r²SCAN run on SrRu2Ga2B (P4/mmm) finished: wavelength (dip in reflectance) = 740 nm, reflectance (dip in reflectance) = 34 %
r²SCAN run on 3R-AgRhO2 finished: energy above hull = 0.0 meV/atom, cohesive energy = 4.22 eV/atom, density = 7.91 g/cm³
r2SCAN+rVV10 shifted to the HSE06 gap run on orthorhombic As2Se5 (No. 43) finished: refractive index at long wavelengths = 2.60, electronic permittivity = 6.78, refractive index at 589 nm = 2.91, birefringence at long wavelengths = 0.225, birefringence at 589 nm = 0.193, onset of direct absorption at 1 per μm = 2.52 eV [experiment: As2Se5 (amorphous, glass): refractive index = 2.653 (at 5000 nm)]
r²SCAN run on orthorhombic Zr4InN2 (No. 63) finished: shear modulus = 91.6 GPa, Young's modulus = 232 GPa, Poisson ratio = 0.26, density = 7.27 g/cm³, hydrostatic bulk modulus = 163 GPa, universal anisotropy index = 0.26